gaseous InH2Me
functional: PBE0-D3(BJ)
permanent dipole moment: 0.69 D
E_HOMO: -7.57 eV
computed E_gap (HOMO-LUMO): 6.02 eV
ZPE correction to the electronic energy: 121.9 kJ mol⁻¹
standard-state entropy at 298 K: 291 J/(mol K)
ω of the strongest IR band (harmonic): 1784 cm^-1